Calculated properties

bare TiN(100) versus amorphous Si3N4 with 4.3 NH2 and 4.3 NH per nm², initial uptake of RuO4 after the inhibitor butanethiol (100 Pa; a full layer wherever it stays), precursor at 10 Pa by transition-state theory on r2SCAN+rVV10 (no better than guessing on published processes) (remark: this method missed its lab check on sticking probabilities; first steps on ideal surfaces, not a film's selectivity; one patch of a glass that a learned potential made; the limits are for a further step that takes 1 s or no time; the slab has a lower form; this approach missed its lab check on selectivity; uptake on TiN(100) is rough) → lower-bound estimate of the decadic logarithm of the uptake-rate ratio of TiN(100) to Si3N4 at 150 °C -4.1, lower-bound estimate of the decadic logarithm of the uptake-rate ratio of TiN(100) to Si3N4 at 250 °C -3.1, lower-bound estimate of the decadic logarithm of the uptake-rate ratio of TiN(100) to Si3N4 at 350 °C -2.5, upper estimate of the log10 relative uptake rate, TiN (100) versus Si3N4, at 150 °C -1.1, upper estimate of the log10 relative uptake rate, TiN (100) versus Si3N4, at 250 °C -0.8, upper estimate of the log10 relative uptake rate, TiN (100) versus Si3N4, at 350 °C -0.5